Calculations on the gas-phase oxidative addition RhCp(CO) + HF → RhHCpF(CO) with transition-state theory with Eckart tunneling on ωB97M-V//ωB97X-D3(BJ) (remark: this method missed its lab check on rates; may be far slower at low pressure) yield a log10 of the reaction probability per collision (100 °C, high-pressure limit) of -5.7, a log10 of the reaction probability per collision (200 °C, high-pressure limit) of -5.4, a log10 of the reaction probability per collision (300 °C, high-pressure limit) of -5.2 and a log10 of the reaction probability per collision (400 °C, high-pressure limit) of -5.0.
With transition-state theory with Eckart tunneling on ωB97M-V//ωB97X-D3(BJ), we obtain for the gas-phase oxidative addition Ir(hfac)(CO) + N2H4 → Ir(hfac)(NH2)2(CO) (hfac: hexafluoroacetylacetonate) (remark: this method missed its lab check on rates; spin-contaminated; overstated, as the saddle lies below the reactants; may be far slower at low pressure) a log10 of the reaction probability per collision (100 °C, high-pressure limit) of -5.0, a log10 of the reaction probability per collision (200 °C, high-pressure limit) of -5.1, a log10 of the reaction probability per collision (300 °C, high-pressure limit) of -5.1 and a log10 of the reaction probability per collision (400 °C, high-pressure limit) of -5.1.
With transition-state theory with Eckart tunneling on ωB97M-V//ωB97X-D3(BJ), we obtain for the gas-phase ligand exchange ReF6 + AlCl3 → ReClF5 + AlCl2F (remark: not checked against measurements; overstated, as the saddle lies below the reactants; strong spin-orbit coupling is left out) a log10 of the reaction probability per collision (100 °C, high-pressure limit) of -4.5, a log10 of the reaction probability per collision (200 °C, high-pressure limit) of -4.8, a log10 of the reaction probability per collision (300 °C, high-pressure limit) of -4.9 and a log10 of the reaction probability per collision (400 °C, high-pressure limit) of -5.0.
Calculations on the gas-phase protolysis BBr2NH2 + NH3 → BBr(NH2)2 + HBr with transition-state theory with Eckart tunneling on ωB97M-V//ωB97X-D3(BJ) (remark: this method missed its lab check on rates) yield a log10 of the reaction probability per collision (100 °C, high-pressure limit) of -6.1, a log10 of the reaction probability per collision (200 °C, high-pressure limit) of -5.7, a log10 of the reaction probability per collision (300 °C, high-pressure limit) of -5.5 and a log10 of the reaction probability per collision (400 °C, high-pressure limit) of -5.3.
Calculations on the gas-phase oxidative addition Pt(CH2CHCH2)2 + CH3CH2I → Pt(CH2CHCH2)2(C2H5)I with transition-state theory with Eckart tunneling on ωB97M-V//ωB97X-D3(BJ) (remark: this method missed its lab check on rates; may be far slower at low pressure; backside and radical paths weren't searched) yield a log10 of the reaction probability per collision (100 °C, high-pressure limit) of -23.3, a log10 of the reaction probability per collision (200 °C, high-pressure limit) of -19.4, a log10 of the reaction probability per collision (300 °C, high-pressure limit) of -16.9 and a log10 of the reaction probability per collision (400 °C, high-pressure limit) of -15.1.
With transition-state theory with Eckart tunneling on ωB97M-V//ωB97X-D3(BJ), we obtain for the gas-phase abstraction Mo((CH3)3CN)2(N(CH3)2)2 + CH3 → Mo(CH3C(CH2)(CH3)N)((CH3)3CN)(N(CH3)2)2 + CH4 (remark: not checked against measurements) a log10 of the reaction probability per collision (100 °C, high-pressure limit) of -10.3, a log10 of the reaction probability per collision (200 °C, high-pressure limit) of -9.3, a log10 of the reaction probability per collision (300 °C, high-pressure limit) of -8.5 and a log10 of the reaction probability per collision (400 °C, high-pressure limit) of -7.9.
Calculations on the homogeneous gas reaction Ga(C2H5)3 + Br → Ga(C2H4)(C2H5)2 + HBr (abstraction by Br) with transition-state theory with Eckart tunneling on ωB97M-V//ωB97X-D3(BJ) (remark: the pair may be trapped as a complex) yield a log10 of the reaction probability per collision (100 °C, high-pressure limit) of -4.4, a log10 of the reaction probability per collision (200 °C, high-pressure limit) of -4.0, a log10 of the reaction probability per collision (300 °C, high-pressure limit) of -3.7 and a log10 of the reaction probability per collision (400 °C, high-pressure limit) of -3.5.
Calculations on the gas-phase protonolysis (CH3C5H4)Pt(CH3)3 + CH3SH → Pt(CH3S)(CH3)3 + CH3C5H5 (MeCpH: 1-methylcyclopentadiene) with transition-state theory with Eckart tunneling on ωB97M-V//ωB97X-D3(BJ) (remark: this method missed its lab check on rates; part of the path wasn't followed, so the barrier may be higher) yield a log10 of the reaction probability per collision (100 °C, high-pressure limit) of -13.8, a log10 of the reaction probability per collision (200 °C, high-pressure limit) of -12.1, a log10 of the reaction probability per collision (300 °C, high-pressure limit) of -11.0 and a log10 of the reaction probability per collision (400 °C, high-pressure limit) of -10.2.